Mg segregant at the Ti-terminated Ru(0001)/TiN(111) coincidence interface, one solute atom per 1.01 nm², matched at 16:13 surface cells, rotated by 13.9°, TiN strained by 0.3% and 0.3%; RPBE (remark: not checked against measurements; an idealized interface, with no sites tried inside the TiN); segregation energy from a substitutional site in bulk Ru (negative if bound) (most stable site) -0.30 eV
Sb at the Σ7 (21-30)[0001] symmetric tilt grain boundary in hcp Ru, substituting on the most compressed Ru site, one solute atom per 0.61 nm²; r2SCAN (remark: this method missed its lab check); segregation energy from a substitutional site in bulk Ru (negative if bound) -0.71 eV
Ag-segregated Ru(0001)/TaN(0001) coincidence interface, with TaN in the WC prototype and N-terminated, one solute atom per 1.01 nm², matched at 16:13 surface cells, rotated by 13.9°, TaN strained by 2.2% and 2.2%; RPBE (remark: not checked against measurements; an idealized interface, with no sites tried inside the TaN); segregation energy from a substitutional site in bulk Ru (negative if bound) (most stable site) -0.93 eV